At the r2SCAN level, an O atom (bonded to 4 In; 2.58 Å from the defect) at an O vacancy (charge 0; the missing O was bonded to 2 In and 1 Ga; nearest metals In at 1.7 Å, Ga at 1.9 Å, In at 2.4 Å, In at 3.4 Å and In at 3.4 Å) in a-InGaO (In:Ga = 2:1) (remark: not checked against measurements; a learned potential made the glass; it may ionize in a larger cell; with the core hole its sign may differ) shows an initial-state O 1s binding-energy shift (relative to its element's mean in the defect-free film) of 0.23 eV and an initial-state O 1s binding-energy shift (relative to the same atom without the defect) of 0.28 eV.

According to r2SCAN+rVV10, the reaction O-H* + O-Y(OH)2* → (O)2Y(OH)* + H2O (condensation; following O-H* + YCp3 → O-Y(C5H5)2* + CpH and then O-Y(C5H5)2* + H2O → O-Y(C5H5)(OH)* + CpH and then O-Y(C5H5)(OH)* + H2O → O-Y(OH)2* + CpH; the grafted Y is bonded to one O and two OH of the surface) on α-Al2O3(0001) hydroxylated to 15.3 bridging OH/nm² (in-plane supercell area of 1.37 nm²) has a highest occupied level of the slab (after the step, with any gaseous product gone, relative to vacuum) of -5.70 eV, a lowest unoccupied level of the slab (after the step, with any gaseous product gone, relative to vacuum) of -1.08 eV and a change in the cell's outward dipole (after the step, with any gaseous product gone, from the surface before the step) of -0.11 e Å.

According to rev-vdW-DF2, the reaction NH2* + O* → NH* + OH* on Al/Cu-terminated η2-CuAl(001) (axes b < c < a) has a N-H distance in the transition state (breaking bond) of 1.31 Å, a H-O distance in the transition state (forming bond) of 1.22 Å, a magnitude of the transition state's imaginary frequency (rigid slab) of 1014 cm-1, a net Bader charge on the adsorbate in the transition state of -2.26 e and a zero-point correction to the forward barrier of -0.14 eV.

At the r2SCAN level, a Ru-on-Zn substitution in wurtzite ZnO (total spin moment of 4 μB in the +2 charge state and 5 μB in the +1 charge state, with a metastable structure in the +2 charge state) shows a mass-weighted displacement ΔQ between the charge states (+2/+1) of 7.04 amu^½ Å and a largest displacement of an atom between the charge states (+2/+1) of 0.87 Å.

According to PBEsol, the band of the bend of CH bonded to two C and two Ru (one mode per cell) at the reacting site after the step RuCp2 → C10H9Ru* + H* (RuCp2 dissociates at a C-H bond of a ring) on Ru(0001) surface with a (2×2) overlayer of O in hcp hollows at 0.25 ML coverage (in-plane cell area of 1.0 nm²) (remark: such values missed their lab check in r2SCAN+rVV10; the product may have lower forms) has a harmonic wavenumber of 701 cm-1.

According to ωB97M-V/C-PCM//B3LYP-D4 with no outer waters, the equilibrium between [Ca(H2O)9]²⁺ + C10H12N2O8⁴⁻ and [Ca(C10H12N2O8)(H2O)2]²⁻ + 7 H2O in water (ligand, in any protonation state: ethylenediaminetetraacetate) (remark: the same calculation in ωB97M-V/SMD missed its lab check) has a log10 of the binding constant at 25 °C of 43.1.

According to PBEsol, Ru substituting for Al at the coincidence interface of Al-terminated θ-CuAl2(001) with Ti(0001) (areal solute density 1/1.08 nm⁻², commensurate 3:15 surface cells, θ = 15°, ε(Ti) = 0.1%, -3.6%) (remark: the same calculation in r2SCAN missed its lab check; an idealized interface, with no sites tried inside the Ti; the partner has distorted; the interface was relaxed in a higher electronic state; the conductor would break within itself first; the fracture surfaces are metastable) has a Rice-Wang change in the work of separation per solute atom (negative if embrittling) (solute on the Ti fracture surface) of 1.27 eV.

According to rev-vdW-DF2, the reaction Ti(N(CH3)2)2Cl2* → Ti(N(CH3)2)2Cl* + Cl* on Si/Ti-terminated Ti5Si3(0001) (remark: the program warned about an electronic state; the barrier may be far too high, as the path may not begin at the reactant's lowest pose; it probably has a faster way to split) has a Ti-Cl distance in the transition state (breaking bond) of 3.01 Å, a magnitude of the transition state's imaginary frequency (rigid slab) of 69 cm-1, a net Bader charge on the adsorbate in the transition state of -0.71 e and a zero-point correction to the forward barrier of -0.06 eV.

At the r2SCAN on HSE06 geometries level, the Sc–vacancy complex (Sc_Al–V_Al) in wurtzite AlN (charge -2, spin 1/2, about C1 symmetry, nucleus: Al with 4 N at 1.86 to 1.89 Å, 1.89 Å from the atom with the most spin) (remark: the isotropic part lacks core polarization) shows an isotropic ²⁷Al hyperfine coupling a of -25.6 MHz and an axial ²⁷Al hyperfine coupling b (A∥ = a + 2b) of 1.06 MHz.

At the rev-vdW-DF2 level, Si2Cl6* → SiCl2SiCl3* + Cl* on Co/Si-terminated CoSi(100) with 3.4 preadsorbed CO per nm² (in-plane cell area 1.17 nm²) shows a Si-Cl distance in the transition state (breaking bond) of 2.46 Å, a magnitude of the transition state's imaginary frequency (rigid slab) of 76 cm-1, a net Bader charge on the adsorbate in the transition state of -0.58 e and a zero-point correction to the forward barrier of -0.01 eV.

At the r2SCAN+rVV10 level, one CO molecule in non-crystalline SiOCN with 11 atom % H (represented by Si40O40N18C10H14) (at one cell's bottleneck, in a ring of 8 Si, 2 C, 1 N and 5 O atoms, centred 1.94 Å from the nearest atom of the undisturbed glass, closest contact C to H 2.32 Å, at the transition state) (remark: the glass is a bond-switching model; for the intact gas, which may also react with the glass) shows a Bader charge of the molecule of -0.07 e, a bond length in the molecule of 1.143 Å, a largest displacement of an atom of the glass of 1.38 Å and a strain energy of the glass of 0.47 eV.

At the r2SCAN level, diffusive transport of nitrogen in the bulk of molybdenum (remark: this method missed its lab check) shows an energy of the substitutional N above the most stable state of N there of 1.05 eV and an energy of the interstitial N above the most stable state of N there of 0.00 eV.

According to r2SCAN, O on N's site with added H near the interface of Al2SiO5 on GaN(0001) (4.1 Å deep in GaN, interface 1, Ga-face (0001) GaN/Al2SiO5) (remark: one site in one model; not checked against measurements) has a binding energy (positive if bound) relative to interstitial H 5.1 Å into the GaN (Fermi level at the CBM of GaN) of 1.02 eV.

According to HSE06 on r2SCAN geometries, an In atom (with a share of the trapped electrons; neighbours O at 2.21, 2.24, 2.36 and 2.37 Å; nearest metal In at 3.07 Å; 2.1 Å from the defect) at an O vacancy holding one H (charge -1; as H on metal; the missing O was bonded to 3 In and 1 Zn; nearest metals In at 2.1 Å, Zn at 2.3 Å, In at 2.4 Å, In at 2.4 Å and In at 3.1 Å) in amorphous multicomponent oxide with In, Ga and Zn cations in a mole ratio of 1:3:6 (remark: such values missed their lab check, which had only other elements; a learned potential made the glass; it may ionize in a larger cell; metals trap two of the electrons, and in HSE06 such forms are almost never as stable as charge +1) has a quadrupole coupling C_Q of ¹¹⁵In of -207 MHz and a field-gradient asymmetry η of 0.53.

According to r2SCAN with a full core hole, an O atom (of a hydroxyl; neighbours Zn at 2.01 Å (which has 4 O), Ga at 2.03 Å (5 O), Zn at 2.12 Å (4 O); H at 0.992 Å; 0.99 Å from the defect) at interstitial H (charge +1; as a hydroxyl; nearest metals Ga at 2.4 Å, Zn at 2.4 Å, Zn at 2.6 Å, In at 2.6 Å and In at 2.7 Å) in amorphous multicomponent oxide with In, Ga and Zn cations in a mole ratio of 3:2:1 (1 eV smearing, energy calibration from the experimental ZnO peak position) (remark: not checked against measurements; a learned potential made the glass) has a peak cross-section of the O K-edge absorption (1st of 2 peaks) of 0.89 Mb and a peak cross-section of the O K-edge absorption (2nd of 2 peaks) of 1.40 Mb.

At the PBE0-D3(BJ)//ωB97X-D3(BJ) level, the gas-phase reaction MoH2Cp2 + Si(CH3)(OSiH3)3 → MoH2(CH3)Cp + Si(OSiH3)3(cyclo[CHCHCHCHCH]) (second reactant: a molecular model of a methyl; surface modeled: a low-k organosilicate) (remark: not checked against measurements) shows a transition-state enthalpy at 298 K (relative to the separated reactants, singlet path, step 1 of 2) of 314.9 kJ/mol.

At the r2SCAN on PBEsol geometries level, random vacancies on the Zr sublattice of Zr4Al3 (#191) (defect concentration 11% on the Zr sublattice, 6.2 per 100 sites overall, FM starting configuration) (remark: some moments ended antiparallel, which may not be the lowest order; many defects may have changed form on relaxing; this functional tends to overestimate metals' moments; relaxed without spin) shows a mean size of an atom's magnetic moment of 0.03 μB and a largest size of an atom's magnetic moment of 0.44 μB.

According to LC-ωPBE-D3(BJ)/SMD//B3LYP-D4, the aqueous cleavage of the Si-F bond of Si(OH)3-F by OH⁻ (1 further explicit water, etchant at 1 mol/L, associative path) (remark: this method missed its lab check; the change with temperature is unreliable; with so few waters the barrier may be far off) has a log10 of the Eyring rate per bond in s⁻¹ (80 °C, 1 mol/L of etchant) of 5.7.

At the RPBE//rev-vdW-DF2 level, the reaction Cu(hfac)(vtms)(g) + 2 Al(CH3)3(g) → CuAl2(s) + vtms(g) + 11/16 CF2CCHCCF(g) + 63/16 CH3F(g) + 2 CO(g) + 13/8 CH4(g) (hfac: hexafluoroacetylacetonate, vtms: vinyltrimethylsilane, SiC5H12) (remark: this method missed its lab check, putting depositions too far uphill) shows an electronic reaction energy of 3.18 eV, a reaction free energy with each gas at 1 bar (200 °C) of -1.22 eV, a reaction free energy with each gas at 1 bar (300 °C) of -2.10 eV and a reaction free energy with each gas at 1 bar (400 °C) of -2.96 eV.

At the optB88-vdW//rev-vdW-DF2 level, the reaction Ni(iPr-dad)2(g) + 1/2 [Al(N(CH3)2)3]2(g) → NiAl(s) + 2 iPr-dad(g) + 3/2 HN(CH3)2(g) + 3/2 CH3NCH2(g) (iPr-dad: 1,4-diisopropyl-1,4-diazabutadiene) (remark: this method missed its lab check, putting depositions too far uphill) shows an electronic reaction energy of 3.43 eV, a reaction free energy with each gas at 1 bar (200 °C) of 0.06 eV, a reaction free energy with each gas at 1 bar (300 °C) of -0.59 eV and a reaction free energy with each gas at 1 bar (400 °C) of -1.23 eV.

According to ωB97X-D3(BJ), the gas-phase abstraction ScCl3 + GeH3 → ScCl2 + GeH3Cl has an activation entropy at 298 K and 1 bar (from separated reactants, doublet path) of -147.2 J/(mol K) and a zero-point contribution to the activation enthalpy (from separated reactants, doublet path) of 8.5 kJ/mol.

According to PBEsol on HSE06 geometries, the Ge–Ti complex (Ge_Ga–Ti_Ga) in β-Ga2O3 (charge +1, spin 1/2, on the Ga site with 4 O at a mean 1.84 Å and the Ga site with 6 O at a mean 2.00 Å, about C1 symmetry, nucleus: Ge with 4 O at 1.75 to 1.77 Å, part of the defect, 3.34 Å from the atom with the most spin) has a quadrupole coupling eQVzz/h of ⁷³Ge of 18.6 MHz and a net spin on the atom (in its Voronoi cell) of 0.003 electrons.

At the DD-PBE0 on HSE06 geometries level, the Si–H complex (Si_B–H_i) in BN (#216) (charge +1, spin 1/2, about C3v symmetry, nucleus: N with 3 B at 1.57 Å and 1 Si at 1.70 Å, 3.32 Å from the atom with the most spin) (remark: this charge is never the stable one) shows an isotropic ¹⁴N hyperfine coupling a of 4.93 MHz, an axial ¹⁴N hyperfine coupling b (A∥ = a + 2b) of 0.40 MHz, a quadrupole coupling eQVzz/h of ¹⁴N of -0.65 MHz and a net spin on the atom (in its Voronoi cell) of 0.005 electrons.

At the PBEsol on rescaled r2SCAN geometries level, the Co-B pair (Co on Cu's site and interstitial B) in Cu (Fm-3m) (108-site supercell) (remark: not checked against measurements; the lone B has another site of nearly the same energy; the functionals find different magnetic states; only an order of magnitude, with no vibrational entropy) shows a log10 of the equilibrium pairing constant (the pairs' concentration over the product of the lone atoms', all per host atom, in dilute solution at 100 °C) of 11.2 and a log10 of the equilibrium pairing constant (the pairs' concentration over the product of the lone atoms', all per host atom, in dilute solution at 400 °C) of 6.5.